| compound | space group | system | method | remark | result |
|---|---|---|---|---|---|
| Ta₃Ti₂WN₆ | No. 143 | +2.4% biaxial strain parallel to (0001) | CHGNet 0.3.0 (machine-learned potential) | - | strain-induced change in total energy 14.07 meV/atom; avg. in-plane stress (+ = tension) 6.074 GPa |
| Hf₂TiGeO₈ | No. 8 | ε_biax = +1% in the (001) plane, all other strains zero | GGA-PBEsol | - | strain-induced change in total energy 2.900 meV/atom; avg. in-plane stress (+ = tension) 3.795 GPa |
| TiSTe | - | 2D form, +2% equibiaxial in-plane strain | GGA-PBEsol | - | strain-induced change in total energy 6.006 meV/atom; mean in-plane 2D stress (positive = tensile) 1.325 N/m |
| Cd2PI | R3m | +1.5% biaxial strain in the (0001) plane | GGA-PBEsol | - | strain-induced change in total energy 3.870 meV/atom; avg. in-plane stress (+ = tension) 1.385 GPa |
| CdZnTe2 | P3m1 | -1.5% uniaxial strain along [11-20] | GGA-PBE | - | strain-induced change in total energy 1.157 meV/atom; uniaxial tensile stress (negative in compression) -0.686 GPa |
| Ta₂NbV₃N₆ | No. 174 | +2% biaxial strain parallel to (0001) | r²SCAN | - | strain-induced change in total energy 16.94 meV/atom; avg. in-plane stress (+ = tension) 12.97 GPa |
| Ni₂AgCuAl₂ | No. 38 | +3.6% biaxial strain parallel to (001) | EAM (force field) | doubtful: it relaxed to a cell whose proportions differ from the given one's by over 8% | strain-induced change in total energy 16.10 meV/atom; avg. in-plane stress (+ = tension) 4.147 GPa |
| WMoS₃Se | No. 156 | ε_biax = +1% in the (0001) plane, all other strains zero | PBE+D3(BJ) | - | strain-induced change in total energy 2.858 meV/atom; avg. in-plane stress (+ = tension) 2.691 GPa |
| TaMo₃As₄ | No. 187 | uniaxially strained by +2% along [0001] | PET-MAD-S 1.6 (machine-learned potential) | - | strain-induced change in total energy 7.143 meV/atom; uniaxial tensile stress (negative in compression) 7.016 GPa |
| O3-type NaRuO₂ | - | uniaxially strained by -4.5% along [0001] | PET-OMat-S+D3(BJ) (machine-learned potential) | - | strain-induced change in total energy 9.086 meV/atom; uniaxial tensile stress (negative in compression) -5.966 GPa |
| AlGaO₃ | No. 148 | ε_biax = +3% in the (0001) plane, all other strains zero | PET-OMat-S (machine-learned potential) | - | strain-induced change in total energy 27.14 meV/atom; avg. in-plane stress (+ = tension) 14.39 GPa |
| TaPbSe₂ | No. 187 | uniaxially strained by -2% along [11-20] | LDA | doubtful | strain-induced change in total energy 3.730 meV/atom |